compound, space group, case, theory, result
Hf3ZrO8, P-1, Ag interstitial, "the study of a defect (r2SCAN, against HSE06's band edges)", "defect's formation energy in mid-gap, under the growth that favours it 4.31 eV; interstitial's formation energy in mid-gap, from its element 4.31 eV"
cubic indium(III) phosphide, F-43m, Si replacing P, "the study of a defect (r2SCAN, against HSE06's band edges)", "defect's formation energy in mid-gap, under the growth that favours it 1.07 eV"